DFT results

At the r2SCAN on HSE06 geometries level, V_O in monoclinic HfO2 (charge -1, spin 1/2, on the O site with 4 Hf at a mean 2.20 Å, about C1 symmetry, nucleus: O with 4 Hf at 2.12 to 2.24 Å, 3.91 Å from the atom with the most spin) shows a ¹⁷O quadrupolar coupling constant CQ of -1.43 MHz and a spin density integrated over the atom's Voronoi cell of 0.055 electrons.

At the r2SCAN on HSE06 geometries level, Sn_Si-C_O in alpha-quartz SiO2 (space group P3_221) (charge +1, spin 1/2, about C1 symmetry, nucleus: O with 1 Si at 1.61 Å and 1 Sn at 1.97 Å, 2.83 Å from the atom with the most spin) (remark: this charge is never the stable one) shows a ¹⁷O quadrupolar coupling constant CQ of -3.42 MHz and a spin density integrated over the atom's Voronoi cell of 0.009 electrons.

According to DD-PBE0 on HSE06 geometries, Cr_Ga in beta-Ga2O3 (space group C2/m) (charge +2, spin 1/2, on the Ga site with 4 O at a mean 1.84 Å, about Cs symmetry, nucleus: O with 1 Cr at 1.69 Å and 1 Ga at 2.14 Å, 1.69 Å from the atom with the most spin) (remark: the sign means little, as η is near 1) has a ¹⁷O quadrupolar coupling constant CQ of 2.68 MHz.

According to r2SCAN on HSE06 geometries, Ag_Ga in monoclinic InGaZnO4 (space group P2/m) (Ga and Zn ordered in rows, charge -1, spin 1/2, about Cs symmetry, nucleus: O with 1 Ag at 2.09 Å and 3 In at 2.16 to 2.19 Å, 2.09 Å from the atom with the most spin) has a ¹⁷O quadrupolar coupling constant CQ of -2.01 MHz and a spin density integrated over the atom's Voronoi cell of 0.123 electrons.

At the r2SCAN on HSE06 geometries level, Al on Ti's site in anatase TiO2 (space group I41/amd) (charge 0, spin 1/2, about Cs symmetry, nucleus: O with 3 Ti at 1.92 to 2.00 Å, 2.72 Å from the atom with the most spin, mean of 2 alike) (remark: a lower, rearranged state exists) shows a ¹⁷O quadrupolar coupling constant CQ of -0.99 MHz and a spin density integrated over the atom's Voronoi cell of 0.046 electrons.

At the r2SCAN on HSE06 geometries level, H_i-V_Zn in wurtzite ZnO (charge 0, spin 1/2, about C1 symmetry, nucleus: O with 4 Zn at 1.95 to 1.99 Å, 3.02 Å from the atom with the most spin) shows a ¹⁷O quadrupolar coupling constant CQ of -0.68 MHz and a spin density integrated over the atom's Voronoi cell of 0.044 electrons.

At the r2SCAN on HSE06 geometries level, C_Al in alpha-Al2O3 (space group R-3c) (charge +3, spin 1, about C1 symmetry, nucleus: O with 4 Al at 1.87 to 2.06 Å, 2.44 Å from the atom with the most spin) (remark: the sign means little, as η is near 1) shows a ¹⁷O quadrupolar coupling constant CQ of -1.39 MHz.

According to r2SCAN on HSE06 geometries, La_Zr in monoclinic ZrO2 (charge +1, spin 1, about C1 symmetry, nucleus: O with 2 Zr at 2.05 to 2.24 Å, 1 O at 2.29 Å and 1 La at 2.36 Å, with the most spin, mean of 2 alike) (remark: a lower, rearranged state exists) has a ¹⁷O quadrupolar coupling constant CQ of -7.67 MHz and a spin density integrated over the atom's Voronoi cell of 0.466 electrons.